Computed values

ScAsTe (Pnma) (temperature: 300) was studied in scattering in proportion to the density of states in r²SCAN with spin-orbit coupling, where its Seebeck coefficient without doping at 300 K, with scattering in proportion to the density of states equals 32 μV/K. LaMgGa intermetallic (No. 189) (temperature: 300) was studied in scattering in proportion to the density of states in r²SCAN with spin-orbit coupling, where its Seebeck coefficient without doping at 300 K, with scattering in proportion to the density of states equals 18 μV/K. Sc8OsAu2 intermetallic (No. 12) (temperature: 300) was studied in scattering in proportion to the density of states in r²SCAN with spin-orbit coupling, where its Seebeck coefficient without doping at 300 K, with scattering in proportion to the density of states equals 21 μV/K.